VBr2Cl (Ama2), on the lattice of TiBr2Cl
functional: rVV10
magnetization M: 0.50 μ_B/atom

Ti3CrCN (Amm2), ferromagnetic alignment
functional: r²SCAN
magnetization M: 0.14 μ_B/atom

TiV2NbO8 (P2/m)
functional: MS-B86bl
magnetization M: 0.25 μ_B/atom

Mn2Zr2CGe2 (I4/mmm)
functional: LDA+SOC
magnetization M: 0.26 μ_B/atom